crystal  symmetry  system  method  frequency ω at which the normalized cumulative κL of 100 nm grains reaches 50% [cm-1]  frequency ω at which the normalized cumulative κL of 100 nm grains reaches 90% [cm-1]
BaZn₂Si₂O₇  Cmcm, no. 63  T/K = 600  r2SCAN  53  175